Simulation summary

amorphous Ga-Zn-O with Ga:Zn = 5:1, Ga atom (neighbours O at 1.83, 1.90, 2.06 and 2.10 Å; nearest metal Ga at 2.76 Å; 1.48 Å from the defect) with the most spin in its sphere at an O vacancy (charge +1; the missing O was bonded to 3 Ga; nearest metals Ga at 1.5 Å, Ga at 1.9 Å, Ga at 2.2 Å, Ga at 3.2 Å and Ga at 3.6 Å) by LAK on r2SCAN geometries (remark: a learned potential made the glass; this form is never the stable one in HSE06) => s-channel spin population in the atom's projector augmented-wave sphere 0.078 electrons, p-orbital spin population in the atom's PAW sphere 0.067 electrons, nd↑ − nd↓ in the atom's PAW sphere 0.009 electrons
a-InGaZnO (In:Ga:Zn = 1:1:4), O atom (neighbours Ga at 1.84 Å (which has 3 O), Zn at 1.96 Å (4 O), Zn at 1.97 Å (4 O), Zn at 2.16 Å (4 O); 2.79 Å from the defect) at an O vacancy (charge +1; the missing O was bonded to 2 Ga and 2 Zn; nearest metals Ga at 1.8 Å, Ga at 1.9 Å, Zn at 2.5 Å, Zn at 2.7 Å and Zn at 3.3 Å) by HSE06 on r2SCAN geometries (remark: a learned potential made the glass; it may ionize in a larger cell; this form is never the stable one in HSE06) => s-channel spin population in the atom's projector augmented-wave sphere 0.007 electrons, p-orbital spin population in the atom's PAW sphere 0.048 electrons